Lead replacing tin (PbSn) in SnPd7 (Fm-3m, No. 225) (substitution level 1/4) was studied in LDA, where its average DOS within approximately ±0.4 eV of the Fermi level equals 1.159 states/eV per atom.
GaZn8Ca2Sr (R-3m, No. 166) was studied in HSE06, where its average DOS within approximately ±0.4 eV of the Fermi level equals 0.353 states/eV per atom and its E_mix (ref. SrCa2Zn9 and SrCa2Ga9, both R-3m) equals -14.73 meV atom⁻¹.